Compound; Symmetry; Method; ε_2 at 0.5 eV excluding the intraband (Drude) term; ε_2 at 0.75 eV excluding the intraband (Drude) term; ε_2 at 1 eV excluding the intraband (Drude) term; ε_2 at 1.25 eV excluding the intraband (Drude) term; ε_2 at 1.5 eV excluding the intraband (Drude) term; ε_2 at 2 eV excluding the intraband (Drude) term
strontium palladium tin germanide Sr2Pd3Sn4Ge; P-4m2; r2SCAN meta-GGA; 74; 47; 40; 31; 20; 11